According to r²SCAN+SOC, In2Ga2AsSb3 in No. 166 (-2.25% uniaxial strain along [0001]) has an energy relative to the unstrained cell of 1.216 meV/atom and a uniaxial stress, positive in tension of -0.678 GPa.

At the MACE-MPA-0 (machine-learned potential) level, IrAuS4 in P2/m (+2.25% biaxial strain in the (001) plane) shows an energy relative to the unstrained cell of 9.448 meV/atom and a mean in-plane stress, positive in tension of 3.338 GPa.